{"formula": "clean (0001) surface of ruthenium", "case": "surface Ru atom (bonded to 9 Ru, and to Cl of the adsorbate; level with the adsorbate-free surface's top heavy atom; one of 4 alike) beside intact adsorbed NbCl5, adsorbate coverage of 0.99 per nm²", "xc": "r²SCAN ΔSCF on r²SCAN+rVV10 geometries", "remark": "its lab check passed, but had no case like this", "Ru 3d5/2 core-level binding energy relative to E_F (calibrated against one experimental peak) [eV]": 279.65, "Ru 3d5/2 core-level shift with respect to the substrate line [eV]": -0.35, "Ru 3d5/2 XPS shift due to initial-state effects, measured from the substrate's own peak [eV]": -0.30, "Ru 3d5/2 final-state shift vs. the substrate line [eV]": -0.05}
{"formula": "bare RuAl(110)", "case": "surface Ru atom (bonded to H, 6 Al and 4 Ru; level with the adsorbate-free surface's top heavy atom) beside reacted SiMe3(NHSiMe3) (split into C5H16NSi2 (on Ru) and CH3 (on Ru)), coverage 1.00 per nm²", "xc": "RPBE ΔSCF on r²SCAN+rVV10 geometries", "remark": "its lab check passed, but had no case like this; its calibration, in a metal, may not carry over; other products may be lower", "Ru 3d5/2 core-level binding energy relative to E_F (calibrated against one experimental peak) [eV]": 278.55}